formula, case, theory, remark, XPS chemical shift ΔEb of the O 1s level relative to its mean in the defect-free film [eV]
am-InGaZnO4, "O atom (of a hydroxyl; neighbours Zn at 1.97 Å (which has 4 O), Zn at 2.05 Å (5 O); H at 0.965 Å; 0.96 Å from the defect) at interstitial H (charge -1; as a hydroxyl; nearest metals Zn at 2.3 Å, Zn at 2.5 Å, Ga at 2.6 Å, Zn at 2.6 Å and Ga at 2.7 Å)", HSE06 ΔSCF on r2SCAN geometries, "a learned potential made the glass; metals trap two of the electrons, and in HSE06 such forms are almost never as stable as charge +1; without the cell's charged background, about 0.2 eV higher per unit of positive charge", 0.31